Relaxed structures from a DFT study of randomly placed Sb atoms on W sites in W (Im-3m); 3.0 per 100 lattice sites

They can include metastable forms, forms that only their symmetry keeps from distorting, and reference structures, such as a clean host or a free molecule. Many lattices were held, and may come from another functional. Learned potentials proposed many of the starting structures, and made any amorphous part.

A periodic cell (6 Sb and 194 W atoms), relaxed in PBEsol with the lattice free:
200
Lattice="-3.1457 -6.3012 -12.6121 3.1465 -12.6087 6.309 -14.1942 -1.58 4.7416" pbc="T T T"
W -4.729 -7.878 -11.027
W -6.295 -9.453 -9.461
W -6.29 -6.296 -9.452
W -3.145 -6.3 -9.459
W -3.155 -9.454 -9.443
W -1.579 -14.183 -7.876
W -7.868 -11.026 -7.885
W -4.724 -11.033 -7.882
W -1.573 -11.031 -7.885
W -7.869 -7.87 -7.878
W -4.727 -7.877 -7.883
W -1.58 -7.876 -7.871
W -4.725 -4.726 -7.879
W -14.232 -7.856 -7.827
W -11.014 -7.866 -7.83
W -0.012 -18.902 -6.301
W -6.296 -15.754 -6.298
W -3.15 -15.756 -6.303
W -12.622 -12.619 -6.272
W -9.489 -12.644 -6.329
W -6.268 -12.642 -6.327
W -3.138 -12.608 -6.298
W -15.778 -9.456 -6.271
W -12.628 -9.451 -6.274
W -3.145 -9.457 -6.302
W -9.491 -9.425 -6.321
W -6.271 -9.42 -6.337
W -12.616 -6.309 -6.285
W -9.456 -6.303 -6.296
W -6.307 -6.295 -6.3
W -3.156 -6.307 -6.302
W -7.875 -17.313 -4.741
W -4.714 -17.323 -4.724
W -1.572 -17.338 -4.725
W -14.192 -14.191 -4.702
W -11.044 -14.191 -4.729
W -7.879 -14.2 -4.724
W -4.719 -14.185 -4.73
W -1.569 -14.183 -4.721
W -14.191 -11.034 -4.695
W -11.046 -11.038 -4.702
Sb -7.883 -11.031 -4.722
W -4.72 -11.026 -4.722
W -1.583 -11.029 -4.729
W -14.193 -7.889 -4.707
W -11.037 -7.882 -4.712
W -7.878 -7.869 -4.72
W -4.719 -7.87 -4.73
W -1.576 -7.88 -4.725
W -7.867 -4.726 -4.725
W -4.725 -4.727 -4.725
W -1.578 -4.727 -4.74
W -3.144 -12.608 -3.152
W -0.011 -12.605 -3.15
W -3.14 -9.454 -3.154
W 0 -9.464 -3.153
W -3.16 -6.309 -3.153
W -6.299 -3.163 -3.16
W -3.161 -3.152 -3.152
W -9.488 -18.874 -3.129
W -6.266 -18.868 -3.12
W -12.623 -15.763 -3.147
W -9.467 -15.767 -3.149
W -6.3 -15.755 -3.148
W -3.154 -15.755 -3.147
W -0.011 -15.758 -3.148
W -12.627 -12.613 -3.134
W -9.497 -12.64 -3.116
W -6.271 -12.64 -3.121
W -12.625 -9.463 -3.145
W -9.494 -9.42 -3.108
W -6.269 -9.424 -3.123
W -15.772 -6.307 -3.144
W -12.618 -6.315 -3.13
W -9.46 -6.297 -3.149
W -6.307 -6.297 -3.142
W -11.074 -17.359 -1.598
W -7.847 -17.358 -1.597
W -14.199 -17.338 -1.565
W -4.719 -17.334 -1.572
W -14.196 -14.185 -1.56
W -11.07 -14.156 -1.599
W -7.85 -14.161 -1.596
W -4.715 -14.192 -1.577
W -1.577 -14.186 -1.575
W -14.193 -11.037 -1.56
W -11.045 -11.025 -1.56
W -7.888 -11.026 -1.572
W -4.722 -11.034 -1.573
W -1.567 -11.034 -1.58
W -14.195 -7.886 -1.578
W -11.037 -7.876 -1.575
W -7.886 -7.875 -1.564
W -4.726 -7.873 -1.582
W -1.583 -7.886 -1.576
W -14.191 -4.732 -1.568
W -11.034 -4.728 -1.579
W -7.88 -4.736 -1.583
W -4.722 -4.726 -1.575
W -1.586 -4.732 -1.575
W -1.576 -1.57 -1.576
W -12.625 -18.922 0.019
W -12.628 -15.767 0.02
Sb -9.464 -15.76 0.013
W -6.301 -15.771 0.003
W -3.152 -15.767 0.007
W 0.002 -15.761 0.005
W -12.626 -12.605 0.015
W -9.474 -12.605 0.018
W -6.338 -12.638 -0.019
W -3.121 -12.639 -0.03
W 0.006 -12.607 -0.004
W -12.619 -9.461 0.006
W -9.472 -9.465 0.011
W 0.003 -9.46 0.001
W -6.347 -9.417 -0.02
W -3.121 -9.417 -0.033
W -12.618 -6.305 0.004
W -9.46 -6.319 -0.006
W -6.308 -6.304 0.003
W -3.163 -6.295 0.006
W -0.039 -6.341 0.042
W -9.483 -3.177 -0.047
W -6.265 -3.18 -0.044
W -3.149 -3.151 0.005
W -0.047 -3.124 0.042
W -11.008 -7.924 1.548
W -11.047 -4.737 1.517
Sb -7.819 -1.514 1.517
W -11.076 -17.374 1.62
W -7.852 -17.371 1.622
W -11.079 -14.152 1.621
W -7.856 -14.157 1.62
W -4.722 -14.188 1.583
W -1.568 -14.19 1.575
W 1.569 -14.182 1.579
W -11.036 -11.035 1.589
W -7.895 -11.025 1.583
Sb -4.731 -11.029 1.58
W -1.57 -11.028 1.58
W 1.569 -11.035 1.575
W -14.228 -7.916 1.552
W -7.882 -7.881 1.586
W -4.729 -7.872 1.577
W -1.574 -7.873 1.583
W -7.859 -4.771 1.561
W -14.236 -4.7 1.551
W -4.72 -4.743 1.586
W -1.585 -4.728 1.584
W -4.705 -1.574 1.569
W -12.629 -15.761 3.18
W -9.467 -15.763 3.171
W -6.308 -15.769 3.162
W -12.62 -12.602 3.166
W -9.475 -12.607 3.174
W -6.344 -12.637 3.181
W -3.119 -12.643 3.178
W 0.007 -12.612 3.154
W -12.626 -9.473 3.166
W -9.477 -9.457 3.16
W 0.013 -9.457 3.152
W -6.349 -9.426 3.197
W -3.121 -9.42 3.193
Sb -12.625 -6.315 3.165
W -9.46 -6.33 3.166
W -6.317 -6.307 3.153
W -3.157 -6.297 3.153
W -0.01 -6.309 3.172
Sb -9.528 -3.219 3.227
W -6.263 -3.172 3.168
W -12.642 -3.148 3.172
W -11.043 -14.188 4.749
W -7.894 -14.183 4.737
W -4.725 -14.184 4.717
W -1.566 -14.183 4.721
W -11.043 -11.046 4.739
W -7.894 -11.032 4.742
W -4.729 -11.016 4.731
W -1.562 -11.019 4.732
W 1.574 -11.032 4.731
W -7.882 -7.897 4.745
W -4.732 -7.871 4.735
W -1.577 -7.879 4.731
W -11.011 -7.929 4.781
W -11.068 -4.757 4.839
W -7.858 -4.777 4.781
W -9.484 -15.763 6.303
W -9.479 -12.609 6.321
W -6.341 -12.571 6.277
W -3.099 -12.554 6.268
W 0.009 -12.603 6.304
W -12.62 -9.466 6.327
W -9.467 -9.467 6.318
W -6.318 -9.453 6.325
W -12.636 -6.318 6.343
W -11.054 -14.181 7.889
W -7.937 -14.159 7.87
W -11.038 -11.038 7.895
W -7.892 -11.029 7.887
W -9.485 -12.615 9.476

A periodic cell (6 Sb and 194 W atoms), relaxed in PBEsol with the lattice free:
200
Lattice="0.0077 -6.3044 -12.6062 -12.6085 -6.2947 3.1545 -6.3102 12.6066 -6.2981" pbc="T T T"
W -7.912 4.695 -17.365
W -15.756 0.02 -15.756
W -12.612 3.158 -15.751
W -9.461 3.151 -15.752
W -6.302 3.151 -15.758
W -12.616 0.03 -15.739
W -9.463 0.016 -15.743
Sb -6.303 6.304 -15.745
W -17.304 -1.598 -14.205
W -14.175 -1.563 -14.168
W -11.029 -1.56 -14.168
W -7.886 -1.569 -14.175
Sb -4.721 -1.576 -14.188
W -17.306 1.619 -14.21
W -14.181 1.594 -14.173
W -11.033 1.583 -14.173
W -7.886 1.579 -14.167
W -4.716 1.58 -14.179
W -11.045 4.729 -14.169
W -7.917 4.696 -14.144
W -9.464 -3.15 -12.614
W -6.323 -3.193 -12.578
W -3.106 -3.192 -12.582
W -15.754 -3.139 -12.592
W -12.614 -3.148 -12.597
W -15.752 0.009 -12.602
W -12.621 0.007 -12.6
W -9.466 0.014 -12.612
W -6.327 0.031 -12.592
W -3.112 0.033 -12.571
W -15.755 3.163 -12.597
W -12.606 3.158 -12.598
W -9.459 3.159 -12.606
W -6.303 3.153 -12.611
W -9.464 6.306 -12.594
W -6.302 6.304 -12.591
W -11.059 -4.761 -11.062
W -7.843 -4.763 -11.06
W -1.6 -4.697 -11.062
W -7.85 -1.551 -11.063
W -11.066 -1.536 -11.062
W -14.168 -7.875 -11.025
W -11.034 -7.886 -11.032
W -7.872 -7.883 -11.031
W -4.73 -7.876 -11.029
W -14.179 -4.718 -11.036
W -4.719 -4.731 -11.028
W -17.303 -1.605 -10.984
W -14.183 -1.57 -11.027
W -4.701 -1.583 -11.038
W -17.302 1.62 -10.99
W -14.178 1.585 -11.014
W -11.039 1.586 -11.033
W -7.875 1.583 -11.048
W -4.716 1.584 -11.033
W -14.183 4.734 -11.025
W -11.032 4.731 -11.029
W -7.875 4.73 -11.029
W -4.725 4.724 -11.018
W -7.885 7.88 -11.015
W -12.589 -9.446 -9.458
W -9.447 -9.441 -9.453
W -12.6 -6.301 -9.453
W -9.451 -6.314 -9.45
W -6.284 -6.308 -9.456
W -3.152 -6.304 -9.455
Sb -9.455 -3.158 -9.46
W -6.238 -0.053 -9.495
W -15.749 0.011 -9.456
W -12.615 0.013 -9.457
W -9.477 -0.026 -9.491
W -15.765 3.165 -9.454
W -12.628 3.165 -9.46
W -9.491 3.176 -9.498
W -6.257 3.18 -9.497
W -12.611 6.311 -9.452
W -9.461 6.32 -9.456
W -6.316 6.311 -9.459
W -6.315 9.455 -9.452
W -6.285 -3.167 -9.448
W -3.155 -3.152 -9.446
W -15.746 -3.136 -9.446
W -12.619 -3.141 -9.449
W -3.128 -0.006 -9.448
W -14.171 -7.867 -7.871
W -11.025 -7.871 -7.876
W -7.877 -7.879 -7.875
W -14.184 -4.726 -7.868
W -4.722 -4.732 -7.873
W -14.195 -1.575 -7.879
W -4.704 -1.59 -7.884
W -1.571 -1.572 -7.874
Sb -7.807 1.516 -7.937
W -17.339 1.587 -7.87
W -14.192 1.584 -7.884
W -11.078 1.575 -7.895
W -4.704 1.569 -7.88
W -17.343 4.738 -7.875
W -14.199 4.746 -7.876
W -4.72 4.728 -7.871
W -11.079 4.78 -7.904
W -7.859 4.787 -7.896
W -11.041 7.89 -7.877
W -7.878 7.892 -7.874
W -4.742 7.882 -7.876
W -11.064 -4.754 -7.839
W -7.838 -4.754 -7.845
W -1.605 -4.694 -7.844
W -11.066 -1.552 -7.847
W -7.842 -1.568 -7.846
W -12.601 -9.438 -6.299
W -12.605 -6.305 -6.302
W -9.454 -6.305 -6.292
W -6.303 -6.299 -6.299
W -15.745 -3.155 -6.303
W -12.604 -3.155 -6.291
W -9.45 -3.158 -6.289
W -6.288 -3.162 -6.296
W -3.147 -3.148 -6.299
W -15.797 -0.026 -6.332
W -12.593 -0.029 -6.325
W -9.468 -0.046 -6.278
W -6.255 -0.046 -6.267
W -3.139 -0.007 -6.3
W -3.144 3.14 -6.307
W -15.793 3.199 -6.332
W -12.603 3.194 -6.326
W -6.251 3.174 -6.291
W -15.77 6.32 -6.297
W -12.625 6.33 -6.298
W -9.466 6.332 -6.294
W -6.315 6.316 -6.305
W -9.466 9.453 -6.303
W -6.32 9.45 -6.304
Sb -9.52 3.228 -6.234
W -11.026 -7.86 -4.722
W -14.184 -4.717 -4.72
W -11.032 -4.721 -4.713
W -7.88 -4.722 -4.719
W -4.724 -4.724 -4.728
W -14.182 -1.583 -4.725
W -11.029 -1.583 -4.716
W -7.877 -1.582 -4.711
W -4.728 -1.575 -4.725
W -1.574 -1.578 -4.726
W -7.869 1.547 -4.677
Sb -14.195 1.581 -4.714
W -11.064 1.553 -4.678
W -4.717 1.573 -4.723
W -1.573 1.567 -4.729
W -17.348 4.742 -4.73
W -4.726 4.726 -4.73
W -14.203 4.753 -4.713
W -11.088 4.794 -4.667
W -7.859 4.773 -4.683
W -14.197 7.883 -4.719
W -11.044 7.902 -4.717
W -7.89 7.889 -4.721
W -4.734 7.874 -4.727
W -12.605 -6.299 -3.156
W -3.149 -3.152 -3.15
W -9.458 -3.149 -3.154
W -3.152 -0.01 -3.153
W -6.338 3.118 -3.169
W -3.117 3.113 -3.185
W -6.341 6.35 -3.179
W -12.603 -9.443 -3.141
W -9.45 -6.3 -3.147
W -12.61 -3.157 -3.141
W -6.305 -3.151 -3.149
W -15.799 -0.027 -3.123
W -12.575 -0.033 -3.109
W -9.45 -0.004 -3.135
W -6.305 -0.011 -3.141
W -15.802 3.194 -3.111
W -12.592 3.195 -3.105
W -9.465 3.16 -3.119
W -11.034 -4.721 -1.574
W -7.882 -4.716 -1.574
W -14.188 -1.579 -1.572
W -11.032 -1.574 -1.573
W -7.883 -1.572 -1.574
W -4.721 -1.577 -1.574
W -1.575 -1.577 -1.585
W -14.184 1.586 -1.563
W -11.037 1.579 -1.564
W -7.885 1.571 -1.576
W -4.73 1.561 -1.574
W -1.57 1.568 -1.586
W -12.608 -6.295 0.006
W -12.6 -3.145 0.001
W -9.455 -3.148 0.007
W -6.303 -3.144 0.001
W -15.726 0.044 -0.013
W -12.6 0.003 0.008
W -9.458 -0.002 -0.003
W -6.306 -0.011 -0.003
W -3.16 -0.012 -0.006
W -0.002 0 -0.009
W -11.032 -4.717 1.568

A periodic cell (6 Sb and 194 W atoms), relaxed in PBEsol with the lattice free:
200
Lattice="-0.0014 12.6063 6.3034 0.0012 6.3022 -12.605 -15.7526 0.0009 0.0019" pbc="T T T"
W -12.605 6.309 -12.589
W -9.446 6.304 -12.594
W -14.178 7.881 -11.035
W -11.027 7.877 -11.03
W -7.877 7.878 -11.033
W -4.727 7.891 -11.022
W -1.571 7.895 -11.023
W -15.743 6.314 -9.454
W -12.601 6.308 -9.451
W -9.454 6.311 -9.46
W -6.306 6.308 -9.454
W -3.153 6.311 -9.455
W -3.15 9.437 -9.457
W -12.603 9.452 -9.45
W -9.452 9.454 -9.45
W -6.302 9.453 -9.451
W -12.593 12.594 -9.451
W -9.452 12.595 -9.452
W -15.749 9.448 -9.447
W -15.714 12.571 -9.416
W -6.313 12.603 -9.445
W -3.185 12.569 -9.419
W -14.178 4.728 -7.874
W -11.062 4.763 -7.916
W -7.854 4.77 -7.908
W -4.749 4.773 -7.852
W -1.538 4.762 -7.854
W -14.174 7.88 -7.88
W -11.031 7.883 -7.883
W -7.878 7.889 -7.882
W -4.727 7.891 -7.875
W -1.571 7.884 -7.878
W -14.173 11.029 -7.879
W -11.029 11.026 -7.874
W -7.88 11.028 -7.89
W -4.727 11.023 -7.887
W -1.576 11.021 -7.87
W -14.172 14.18 -7.863
W -11.025 14.172 -7.866
W -7.877 14.18 -7.88
W -4.733 14.177 -7.887
W -1.57 14.18 -7.88
W -15.734 3.153 -6.301
W -12.608 3.159 -6.305
Sb -9.458 3.161 -6.298
W -6.309 3.155 -6.299
W -3.154 3.154 -6.297
W -15.748 6.308 -6.305
W -12.611 6.308 -6.299
W -9.446 6.315 -6.302
W -6.299 6.311 -6.303
W -3.146 6.318 -6.304
W -9.455 9.445 -6.302
W -6.302 9.441 -6.305
W 0 9.449 -6.304
W -12.599 9.454 -6.299
W -3.147 9.453 -6.307
W -15.749 12.598 -6.291
W -12.605 12.605 -6.304
W -9.457 12.601 -6.311
W -6.303 12.602 -6.31
W -3.147 12.596 -6.304
W -15.746 15.761 -6.3
W -12.604 15.756 -6.294
W -9.456 15.757 -6.29
W -6.307 15.766 -6.319
W -3.148 15.757 -6.306
W -7.915 10.994 -4.764
W -4.692 10.984 -4.766
W -1.532 14.148 -4.772
W -7.916 14.212 -4.768
W -4.726 14.184 -4.8
W -4.761 17.377 -4.759
W -1.538 17.373 -4.761
W -14.176 4.733 -4.723
W -11.064 4.759 -4.685
W -7.849 4.767 -4.691
W -4.752 4.764 -4.746
W -1.535 4.767 -4.747
W -14.175 7.879 -4.722
W -11.029 7.889 -4.728
W -7.879 7.881 -4.722
W -4.725 7.875 -4.73
W -1.573 7.89 -4.721
W -14.177 11.028 -4.731
W -11.035 11.028 -4.722
W -1.564 11.02 -4.732
W -14.167 14.178 -4.726
W -11.039 14.181 -4.733
W -14.166 17.334 -4.723
W -11.028 17.333 -4.74
W -7.888 17.343 -4.733
W -15.743 6.306 -3.165
W -6.304 6.314 -3.152
W -3.152 6.305 -3.159
W -9.459 9.447 -3.159
W -3.145 9.448 -3.161
W -15.747 9.453 -3.159
W -12.607 9.453 -3.158
W -12.597 12.608 -3.166
W -9.455 12.601 -3.168
Sb -6.304 12.599 -3.16
W -3.137 12.596 -3.151
W -15.748 15.76 -3.154
W -12.616 15.761 -3.158
W -9.453 15.763 -3.159
W -6.302 15.771 -3.162
Sb -3.143 15.762 -3.156
W -6.304 3.149 -3.143
W -15.744 3.151 -3.145
W -12.613 3.158 -3.144
W -9.444 3.161 -3.137
Sb -3.146 3.155 -3.144
W -12.604 6.305 -3.148
W -9.455 6.31 -3.143
W -6.305 9.442 -3.145
W -15.75 12.598 -3.144
W -14.167 1.582 -1.575
W -11.029 1.586 -1.561
W -7.885 1.579 -1.564
W -14.165 4.73 -1.574
W -11.031 4.731 -1.563
W -7.885 4.731 -1.563
W -14.174 7.88 -1.576
W -11.026 7.871 -1.58
W -7.878 7.867 -1.575
W -4.731 7.881 -1.576
W -1.571 7.891 -1.581
W -14.18 11.034 -1.584
W -11.04 11.02 -1.585
W -1.566 11.028 -1.583
W -1.531 14.15 -1.552
W -14.18 14.18 -1.579
W -11.065 14.158 -1.611
W -7.881 14.184 -1.578
W -4.762 1.543 -1.541
W -1.535 1.544 -1.539
W -4.766 4.762 -1.541
W -1.538 4.761 -1.543
W -7.906 10.987 -1.549
W -4.694 10.993 -1.542
W -4.721 14.179 -1.518
W -15.749 0.001 0.003
W -6.308 0.007 0.002
W -15.746 3.143 0.012
W -3.152 3.145 0.009
W -12.602 3.156 0.006
W -9.454 3.153 -0.002
W -6.306 3.155 0.011
W -15.716 6.274 -0.028
W -12.597 6.293 -0.003
W -9.449 6.297 0.003
W -6.313 6.306 0
W -3.184 6.277 -0.027
W -12.625 9.418 -0.034
W -9.421 9.422 -0.031
W -15.729 9.489 -0.034
W -6.303 9.451 0.008
W -3.18 9.482 -0.029
W -12.644 12.631 -0.031
W -9.421 12.627 -0.026
W -6.291 12.597 0.013
W -3.146 12.6 0.006
W -0.001 12.61 0.002
W -14.172 4.722 1.575
W -11.027 4.73 1.58
W -7.878 4.724 1.575
W -4.733 4.726 1.586
W -1.574 4.72 1.589
W -14.177 7.874 1.585
W -11.037 7.871 1.582
W -7.868 7.872 1.582
W -4.734 7.878 1.578
Sb -1.575 7.876 1.581
W -14.172 11.039 1.58
Sb -11.03 11.027 1.581
W -7.876 11.023 1.591
W -4.74 11.025 1.586
W -1.566 11.03 1.573
W -4.752 14.149 1.564
W -1.541 14.142 1.553
W -14.182 14.19 1.575
W -11.062 14.156 1.613
W -7.855 14.16 1.614
W -12.628 9.418 3.19
W -9.421 9.416 3.187
W -15.727 9.486 3.186
W -6.304 9.453 3.157
W -3.184 9.497 3.193
W -15.751 12.61 3.159
W -12.64 12.637 3.194
W -9.425 12.634 3.196
W -6.299 12.598 3.154
W -3.154 12.609 3.156
W -14.184 11.033 4.741
W -11.032 11.035 4.734
W -7.872 11.033 4.738
W -4.732 11.023 4.728
W -1.572 11.033 4.726
W -3.15 12.604 6.304
